{"compound": "(001) SnF4 surface", "system": "top Sn atom (originally bonded to 6 F) carrying 1 N2H4, 1.65 nm² cell", "method": "r²SCAN+rVV10", "Bader charge of the Sn atom [e]": 2.73, "total Bader charge of the ligands [e]": 0.34, "outward displacement of the Sn atom [Å]": 0.03, "length of the Sn atom's shortest bond to the surface [Å]": 2.09, "number of the Sn atom's remaining bonds to the surface": 5}